First-principles data

formula & theory & result \\
\hline
film of BaS(100) [Fm$\bar{3}$m] on CdZnTe$_{2}$(001) [P$\bar{4}$m2] [zincblende (100)] & r2SCAN+rVV10 & ideal work of separation 0.673 J m⁻²; shortest distance across the interface 2.32 Å; interface dipole (ID) -1.60 eV \\
BaF$_{2}$(111) [Fm$\bar{3}$m]/Bi$_{2}$Te$_{3}$(0001) [R$\bar{3}$m] stack & r2SCAN+rVV10 with HSE06 band edges & valence band offset (BaF$_{2}$ relative to Bi$_{2}$Te$_{3}$) -3.64 eV; conduction band offset (BaF$_{2}$ relative to Bi$_{2}$Te$_{3}$) 4.93 eV \\
In$_{0.25}$Ga$_{0.75}$As$_{0.3125}$P$_{0.6875}$/Al$_{0.875}$In$_{0.125}$P heterojunction (substrate: GaAs(001)) & HSE06+SOC & conduction band offset (Al0.875In0.125P relative to In0.25Ga0.75As0.3125P0.6875) -0.325 eV; valence band offset (In0.25Ga0.75As0.3125P0.6875 relative to Al0.875In0.125P) 0.566 eV; theoretical E$_{g}$(In$_{0.25}$Ga$_{0.75}$As$_{0.3125}$P$_{0.6875}$) 1.71 eV; theoretical E$_{g}$(Al0.875In0.125P) 1.95 eV \\
film of Na$_{2}$O(111) [Fm$\bar{3}$m] on Na$_{2}$HgO$_{2}$(001) [I4/mmm] & r2SCAN+rVV10 & ideal work of separation 0.551 J m⁻²; shortest distance across the interface 2.31 Å; interface dipole (ID) -0.169 eV \\